Calculated properties

crystal & symmetry & system & functional & remark & result \\
\hline
FeB-type TiSi & Pnma, orthorhombic & +3% [010] uniaxial strain, lateral dimensions fixed & r2SCAN & without LO-TO splitting & maximum zone-center phonon frequency (no LO-TO splitting) 431 1/cm \\
anti-Th3P4-type La$_4$Sb$_3$ & - & -2.4% uniaxial strain parallel to [111] & PET-OMAD-S (machine-learned potential) & - & elastic strain energy 2.595 meV per atom; tension-positive uniaxial stress -1.042 GPa \\
Nb$_3$TaAs$_2$P$_2$ & Cm, monoclinic & -0.8% uniaxial strain parallel to [010] & PET-OMat-S (machine-learned potential) & - & elastic strain energy 0.648 meV per atom; tension-positive uniaxial stress -1.590 GPa \\
SiGe$_3$O$_8$ & Pmm2, orthorhombic & - & PBE & - & E$_f$ -1.82 eV per atom \\